HSE06 hybrid DFT run on KBa3Nb4O12 [P4/mmm], N substituting for O (site 3 of 3), 1 in 24 (remark: doubtful) finished: substitution energy E_sub = 2.79 eV
r2SCAN meta-GGA run on LiNbO3-type MgO3Ti [R3c], Mg-site Sn, site fraction 1/8 finished: substitution energy E_sub = 5.49 eV
r2SCAN meta-GGA run on BaZn2Sb2 (barium zinc antimonide) [I4/mmm], Sb-site Te, site fraction 1/10 finished: substitution energy E_sub = -0.38 eV
r2SCAN meta-GGA run on HfTi5Nb2N8 (hafnium titanium niobium nitride) [I4/mmm], Ti-site vanadium (site 1 of 2), site fraction 1/10 finished: substitution energy E_sub = 1.27 eV